Computed values

rocksalt-structured Al0.75Sc0.25N with 8.33% of its cation sites taken by Zn and 8.33% by Ti, stress-free, Al28Sc12Ti4Zn4N48 SQS supercell, one configuration | DFT (PBEsol) (remark: the same calculation in r2SCAN+rVV10 missed its lab check) | energy relative to the wurtzite-type (B4) structure: 37.9 meV per formula unit
sphalerite-structure GaN:(Ca,Nb) with 16.7 at.% Ca and 8.33 at.% Nb relative to all cations, stress-free, Ga36Ca8Nb4N48 SQS supercell, one configuration | HSE06 on r2SCAN+rVV10 geometries (remark: not checked against measurements) | energy relative to the wurtzite-type (B4) structure: 95.1 meV per formula unit
sphalerite-structure AlN:(In,Lu) with 8.33 at.% In and 8.33 at.% Lu relative to all cations, stress-free, Al40In4Lu4N48 SQS supercell, one configuration | HSE06 on r2SCAN+rVV10 geometries (remark: not checked against measurements) | energy relative to the wurtzite-type (B4) structure: 56.0 meV per formula unit
AlN with dual cation substitution by Zn (8.33%) and Sn (8.33%) in the layered-hexagonal (h-BN-type) phase, layers held planar, stress-free, Al40Zn4Sn4N48 SQS supercell, one configuration | DFT-LDA (remark: not checked against measurements) | energy relative to the wurtzite-type (B4) structure: 231.8 meV per formula unit